a-Al2O3 (7.2 OH/nm²), full inhibitor layer of ethanethiol (bound by EtSH + OH* → C2H5S* + H2O), 4.5 molecules per nm² in a 1.11 nm² surface cell
functional: r2SCAN+rVV10
remark: one patch of a glass that a learned potential made; the full layer is unfavourable at 200 °C and 100 Pa; the slab has a lower form
mean sulfur-aluminum bond length to the surface: 2.33 Å
mean charge of a molecule's largest adsorbed fragment from Bader analysis: -0.77 e
supercell dipole moment change from the uninhibited surface, positive when the positive end points to the vacuum: -0.18 e Å